* Rh₄TaHf₃ in Cm: DFT-PBEsol ΔE_f -0.72 eV atom⁻¹
* SnCu₂BeTe₄ in I-4: DFT (LDA) (remark: doubtful: it includes the strain energy of another functional's geometry) ΔE_f -0.14 eV atom⁻¹
* Mo₂LaB₂N in I4/mmm: DFT-PBEsol ΔE_f -0.57 eV atom⁻¹
* Zr₂Si₃C₅ in I-4m2: hybrid DFT (HSE06) ΔE_f -0.12 eV atom⁻¹
* Nb₂Se₅ in C2/m: DFT (r2SCAN) (remark: doubtful: it relaxed to a cell whose proportions differ from the given one's by over 8%) ΔE_f -0.60 eV atom⁻¹
* Ni₂NbSi₂ in I4/mmm: DFT-PBEsol ΔE_f -0.66 eV atom⁻¹
* TiHf₂CN in R3m: DFT-PBEsol ΔE_f -1.20 eV atom⁻¹
* CaMg2CdO4 in Cmmm: MACE-MPA-0 (machine-learned potential) ΔE_f -2.34 eV atom⁻¹